First-principles data

compound	space group	functional	remark	ΔE_mix vs. R-3m Ba3Sc4O9 and R-3m Sr3Sc4O9 [meV atom⁻¹]
Ba2SrSc4O9	#166	DFT-r2SCAN	doubtful: the cell and its end members may not have kept one structure	13.71